DFT results

| compound | symmetry | case | method | remark | heat of formation [eV atom⁻¹] | experiment |
|---|---|---|---|---|---|---|
| BiCdS2Br | C2/m | - | PET-MAD-S 1.6 (machine-learned potential) | - | -0.8 | - |
| InBiSe3 | P21/m | two-dimensional (2D) nanosheet, 1-layer slab | PBE+D3(BJ) | - | -0.4 | - |
| GaScAl2Mg6O12 | Pm | - | GGA-PBE | doubtful: it includes the strain energy of another functional's geometry | -2.6 | - |
| SnCs2Br3I3 | Fmm2 | - | DFT-LDA | doubtful: it includes the strain energy of another functional's geometry | -1.4 | - |
| ordered Mg0.5Zn0.5Cl2 | Pc | - | GGA-PBEsol | - | -1.5 | - |
| AlNi12GeSi2 | I4/mmm | - | GGA-PBE | - | -0.4 | - |
| Zn4LaNaP4 | P2/m | - | PET-MAD-S 1.6 (machine-learned potential) | - | -0.8 | - |
| BiSbSeTe2 | Cm | - | PET-OMat-S (machine-learned potential) | - | -0.2 | - |
| ordered In0.2Ga0.4Al0.4As | Imm2 | - | PET-OMAD-S (machine-learned potential) | - | -0.3 | - |
| AlNiRuTa | P4mm | - | GGA-PBEsol | doubtful: it includes the strain energy of another functional's geometry | -0.4 | - |
| NiO | P42/mmc | - | RPBE | - | -0.7 | NiO (rocksalt, Fm-3m): formation enthalpy = -1.242 eV/atom (298 K) |
| LiI | Fm-3m | - | LAK | doubtful: it includes the strain energy of another functional's geometry | -1.4 | formation enthalpy = -64.8 kcal/mol, or -1.41 eV/atom (single crystal, 298 K) |
| ScInO3 | C2/m | - | GGA-PBE | doubtful: it includes the strain energy of another functional's geometry | -2.5 | - |
| SnCdP2 | P3m1 | - | GGA-PBEsol | - | 0.0 | SnCdP2 (I-42d): formation enthalpy = -89.8 kJ/mol |
| NiCoGeSi | Pmn21 | - | PET-OMat-S (machine-learned potential) | - | -0.4 | - |
| GeBi2Te4 | R3m | two-dimensional (2D) nanosheet, 1-layer slab | DFT-LDA | - | -0.1 | - |
| Fe3Mn3HfSiGe5 | P2 | - | PET-OMat-S (machine-learned potential) | - | -0.3 | - |
| Ga3K2 | I4/mmm | - | GGA-PBE | doubtful: it includes the strain energy of another functional's geometry | -0.1 | - |
| AlGaInP3 | Imm2 | - | r²SCAN | - | -0.5 | - |
| AlScGa2O6 | P1 | - | r²SCAN+rVV10 | - | -2.8 | - |
| AlGa2As3 | Cm | - | GGA-PBE | - | -0.4 | - |
| MgF2 | Pa-3 | - | SevenNet-l3i5 (machine-learned potential) | - | -3.5 | MgF2 (sellaite, P42/mnm): formation enthalpy = -1124.2 kJ/mol (298.15 K) |
| AlGa2BN2P2 | Pm | - | r²SCAN | - | -0.5 | - |
| ordered Sn0.25Ge0.75 | R3m | - | GGA-PBE | - | 0.0 | - |